First-principles data

At the MACE-MPA-0+D3(BJ) (machine-learned potential) level, pseudocubic Si3P4 (P-43m, no. 215) (biaxially strained by +0.75% in the (110) plane) shows a strain-induced change in total energy of 1.062 meV atom⁻¹ and an average in-plane stress (tensile positive) of 1.233 GPa.
According to SG4, IrAl3 (P-3m1, no. 164) has a ρ0λ along c of 9.728 10⁻¹⁶ Ω m².
At the DFT (PBEsol) level, LiTiTe2 (P-3m1, no. 164) (cell parameters taken from LiScTe2) (remark: without LO-TO splitting) shows a top zone-centre optical mode of 257 cm^-1.
According to DFT (PBEsol), Rb3K3TeS2Se3 (R3) has a mean atomic volume of 35.6 A^3/atom.
According to DFT (LDA), CuAlS2 (P63/mmc, no. 194) (uniaxial strain ε = +2.4% along [11-20]) has a strain-induced change in total energy of 3.160 meV atom⁻¹ and a uniaxial stress σ (positive in tension) of 2.325 GPa.
According to DFT (LDA), CrGe (P213, no. 198) (biaxially strained by +1.5% in the (001) plane) has a magnetic moment of 0.40 μB per atom.
At the hybrid DFT (HSE06) level, Na2CsNbO4 (I-42m, no. 121) (biaxially strained by -1% in the (001) plane) shows a lowest zone-center optical phonon frequency (negative if imaginary) of 88.02 cm^-1.
According to EAM (force field), NiAu4Ag (P4/mmm, no. 123) (sheared by +1.5% between the [100] and [001] axes) (remark: without LO-TO splitting) has a top zone-centre optical mode of 193 cm^-1.